formula  symmetry  theory  remark  result
YAuTe2  Amm2  r²SCAN + SOC  The undoped crystal's own electrons and holes change the coefficient by 10 μV/K or more up to 10²¹ per cm³ at 300 K, up to 10²¹ at 600 K and up to 10²¹ at 900 K, and the second set's often at heavier doping and lower temperature too. Those values, of which some even have their sign reversed, hang on the overlap, and on giving electrons and holes the same relaxation time. r2SCAN can close a real gap. HSE06 gives these bands no gap  undoped electrical conductivity over relaxation time along the a axis at room temperature 690 ×10¹⁸ per Ω m s; undoped electrical conductivity over relaxation time along the a axis at 600 K 690 ×10¹⁸ per Ω m s; undoped electrical conductivity over relaxation time along the a axis at 900 K 680 ×10¹⁸ per Ω m s; undoped conductivity σ along lattice vector b divided by scattering time τ at room temperature 740 ×10¹⁸ per Ω m s; undoped conductivity σ along lattice vector b divided by scattering time τ at 600 K 740 ×10¹⁸ per Ω m s; undoped conductivity σ along lattice vector b divided by scattering time τ at 900 K 740 ×10¹⁸ per Ω m s
SrIn  Fdd2  HSE06 + SOC  -  undoped electrical conductivity over relaxation time along the a axis at room temperature 24 ×10¹⁸ per Ω m s; undoped electrical conductivity over relaxation time along the a axis at 600 K 31 ×10¹⁸ per Ω m s; undoped electrical conductivity over relaxation time along the a axis at 900 K 40 ×10¹⁸ per Ω m s; undoped conductivity σ along lattice vector b divided by scattering time τ at room temperature 17 ×10¹⁸ per Ω m s; undoped conductivity σ along lattice vector b divided by scattering time τ at 600 K 24 ×10¹⁸ per Ω m s; undoped conductivity σ along lattice vector b divided by scattering time τ at 900 K 32 ×10¹⁸ per Ω m s
Ba2LaSnS5  Cmc21  r²SCAN + SOC  The undoped crystal's own electrons and holes change the coefficient by 10 μV/K or more up to 10²¹ per cm³ at 300 K, up to 10²¹ at 600 K and up to 10²¹ at 900 K, and the second set's often at heavier doping and lower temperature too. Those values, of which some even have their sign reversed, hang on the overlap, and on giving electrons and holes the same relaxation time. r2SCAN can close a real gap. HSE06 gives these bands no gap  undoped electrical conductivity over relaxation time along the a axis at room temperature 250 ×10¹⁸ per Ω m s; undoped electrical conductivity over relaxation time along the a axis at 600 K 250 ×10¹⁸ per Ω m s; undoped electrical conductivity over relaxation time along the a axis at 900 K 250 ×10¹⁸ per Ω m s; undoped conductivity σ along lattice vector b divided by scattering time τ at room temperature 0.019 ×10¹⁸ per Ω m s; undoped conductivity σ along lattice vector b divided by scattering time τ at 600 K 0.021 ×10¹⁸ per Ω m s; undoped conductivity σ along lattice vector b divided by scattering time τ at 900 K 0.026 ×10¹⁸ per Ω m s
Ba2ZnHfS5  Cmc21  r²SCAN + SOC  The undoped crystal's own electrons and holes change the coefficient by 10 μV/K or more up to 10¹⁸ per cm³ at 900 K, and the second set's often at heavier doping and lower temperature too. Those values hang on the gap, and on giving electrons and holes the same relaxation time. r2SCAN usually makes a gap too narrow. HSE06 gives these bands a gap of 1.90 eV  undoped electrical conductivity over relaxation time along the a axis at 900 K 0.0046 ×10¹⁸ per Ω m s; undoped conductivity σ along lattice vector b divided by scattering time τ at 900 K 0.00035 ×10¹⁸ per Ω m s; intrinsic c-axis conductivity normalised by the relaxation time τ at 900 K 0.0013 ×10¹⁸ per Ω m s
CuAlSnS4  Imma  r²SCAN + SOC  The undoped crystal's own electrons and holes change the coefficient by 10 μV/K or more up to 10¹⁸ per cm³ at 600 K and up to 10¹⁹ at 900 K, and the second set's often at heavier doping and lower temperature too. Those values, of which some even have their sign reversed, hang on the gap, and on giving electrons and holes the same relaxation time. r2SCAN usually makes a gap too narrow. HSE06 gives these bands a gap of 1.46 eV  electrical conductivity per relaxation time σ/τ of the undoped material at 600 K 0.0046 ×10¹⁸ per Ω m s; electrical conductivity per relaxation time σ/τ of the undoped material at 900 K 0.12 ×10¹⁸ per Ω m s
AgAl3As2Te2  P-4m2  r²SCAN + SOC  The undoped crystal's own electrons and holes change the coefficient by 10 μV/K or more up to 10¹⁸ per cm³ at 900 K, and the second set's often at heavier doping and lower temperature too. Those values hang on the gap, and on giving electrons and holes the same relaxation time. r2SCAN usually makes a gap too narrow. HSE06 gives these bands a gap of 1.46 eV  electrical conductivity per relaxation time σ/τ of the undoped material at 600 K 0.00019 ×10¹⁸ per Ω m s; electrical conductivity per relaxation time σ/τ of the undoped material at 900 K 0.013 ×10¹⁸ per Ω m s
CaMg2Sb2  P-3m1  r²SCAN + SOC  The undoped crystal's own electrons and holes change the coefficient by 10 μV/K or more up to 10¹⁸ per cm³ at 900 K, and the second set's often at heavier doping and lower temperature too. Those values hang on the gap, and on giving electrons and holes the same relaxation time. r2SCAN usually makes a gap too narrow. HSE06 gives these bands a gap of 1.14 eV  electrical conductivity per relaxation time σ/τ of the undoped material at 600 K 0.00038 ×10¹⁸ per Ω m s; electrical conductivity per relaxation time σ/τ of the undoped material at 900 K 0.018 ×10¹⁸ per Ω m s
Bi2Se2S  R-3m  HSE06 + SOC  -  undoped electrical conductivity over relaxation time along the a axis at room temperature 0.041 ×10¹⁸ per Ω m s; undoped electrical conductivity over relaxation time along the a axis at 600 K 0.44 ×10¹⁸ per Ω m s; undoped electrical conductivity over relaxation time along the a axis at 900 K 1.5 ×10¹⁸ per Ω m s; intrinsic c-axis conductivity normalised by the relaxation time τ at room temperature 0.017 ×10¹⁸ per Ω m s; intrinsic c-axis conductivity normalised by the relaxation time τ at 600 K 0.15 ×10¹⁸ per Ω m s; intrinsic c-axis conductivity normalised by the relaxation time τ at 900 K 0.45 ×10¹⁸ per Ω m s
BaP8  P-1  HSE06 + SOC  -  electrical conductivity per relaxation time σ/τ of the undoped material at 900 K 0.0012 ×10¹⁸ per Ω m s
AsTeSe  C2/m  HSE06 + SOC  -  electrical conductivity per relaxation time σ/τ of the undoped material at room temperature 0.00018 ×10¹⁸ per Ω m s; electrical conductivity per relaxation time σ/τ of the undoped material at 600 K 0.042 ×10¹⁸ per Ω m s; electrical conductivity per relaxation time σ/τ of the undoped material at 900 K 0.44 ×10¹⁸ per Ω m s
Ba2MgP2  Cmc21  r²SCAN + SOC  -  electrical conductivity per relaxation time σ/τ of the undoped material at 600 K 2.7e-05 ×10¹⁸ per Ω m s; electrical conductivity per relaxation time σ/τ of the undoped material at 900 K 0.0028 ×10¹⁸ per Ω m s
Hf2ZrSe6  C2/m  HSE06 + SOC  -  intrinsic σ/τ along the most conductive axis at 600 K 0.0062 ×10¹⁸ per Ω m s; intrinsic σ/τ along the most conductive axis at 900 K 0.14 ×10¹⁸ per Ω m s; second-largest principal value of intrinsic σ/τ at 600 K 0.0058 ×10¹⁸ per Ω m s; second-largest principal value of intrinsic σ/τ at 900 K 0.13 ×10¹⁸ per Ω m s; electrical conductivity divided by relaxation time (undoped, third-best conducting axis, 600 K) 0.0015 ×10¹⁸ per Ω m s; electrical conductivity divided by relaxation time (undoped, third-best conducting axis, 900 K) 0.038 ×10¹⁸ per Ω m s
Ba2SrAl2As4  C2/m  r²SCAN + SOC  The undoped crystal's own electrons and holes change the coefficient by 10 μV/K or more up to 10¹⁸ per cm³ at 600 K and up to 10¹⁹ at 900 K, and the second set's often at heavier doping and lower temperature too. Those values, of which some even have their sign reversed, hang on the gap, and on giving electrons and holes the same relaxation time. r2SCAN usually makes a gap too narrow. HSE06 gives these bands a gap of 0.76 eV  electrical conductivity per relaxation time σ/τ of the undoped material at room temperature 8.1e-05 ×10¹⁸ per Ω m s; electrical conductivity per relaxation time σ/τ of the undoped material at 600 K 0.038 ×10¹⁸ per Ω m s; electrical conductivity per relaxation time σ/τ of the undoped material at 900 K 0.39 ×10¹⁸ per Ω m s
FeGeSe  P21/c  r²SCAN + SOC  The undoped crystal's own electrons and holes change the coefficient by 10 μV/K or more up to 10²⁰ per cm³ at 600 K and up to 10²⁰ at 900 K, and the second set's often at heavier doping and lower temperature too. Those values, of which some even have their sign reversed, hang on the gap, and on giving electrons and holes the same relaxation time. r2SCAN usually makes a gap too narrow  intrinsic σ/τ along the most conductive axis at room temperature 0.00053 ×10¹⁸ per Ω m s; intrinsic σ/τ along the most conductive axis at 600 K 0.16 ×10¹⁸ per Ω m s; intrinsic σ/τ along the most conductive axis at 900 K 1.2 ×10¹⁸ per Ω m s; second-largest principal value of intrinsic σ/τ at room temperature 0.00042 ×10¹⁸ per Ω m s; second-largest principal value of intrinsic σ/τ at 600 K 0.15 ×10¹⁸ per Ω m s; second-largest principal value of intrinsic σ/τ at 900 K 1.1 ×10¹⁸ per Ω m s
ScInS2  R-3m  r²SCAN + SOC  The undoped crystal's own electrons and holes change the coefficient by 10 μV/K or more up to 10¹⁸ per cm³ at 600 K and up to 10¹⁹ at 900 K, and the second set's often at heavier doping and lower temperature too. Those values hang on the gap, and on giving electrons and holes the same relaxation time. r2SCAN usually makes a gap too narrow. HSE06 gives these bands a gap of 0.82 eV  undoped electrical conductivity over relaxation time along the a axis at room temperature 1.2e-05 ×10¹⁸ per Ω m s; undoped electrical conductivity over relaxation time along the a axis at 600 K 0.013 ×10¹⁸ per Ω m s; undoped electrical conductivity over relaxation time along the a axis at 900 K 0.17 ×10¹⁸ per Ω m s; intrinsic c-axis conductivity normalised by the relaxation time τ at room temperature 3.6e-05 ×10¹⁸ per Ω m s; intrinsic c-axis conductivity normalised by the relaxation time τ at 600 K 0.035 ×10¹⁸ per Ω m s; intrinsic c-axis conductivity normalised by the relaxation time τ at 900 K 0.43 ×10¹⁸ per Ω m s
PtGeS  Pca21  r²SCAN + SOC  The undoped crystal's own electrons and holes change the coefficient by 10 μV/K or more up to 10¹⁸ per cm³ at 900 K, and the second set's often at heavier doping and lower temperature too. Those values hang on the gap, and on giving electrons and holes the same relaxation time. r2SCAN usually makes a gap too narrow. HSE06 gives these bands a gap of 1.39 eV  electrical conductivity per relaxation time σ/τ of the undoped material at 600 K 0.00036 ×10¹⁸ per Ω m s; electrical conductivity per relaxation time σ/τ of the undoped material at 900 K 0.021 ×10¹⁸ per Ω m s